compound; symmetry; method; computed band gap Eg [eV]
CaHfO3; R-3; r2SCAN+D3(BJ)-ATM; 5.65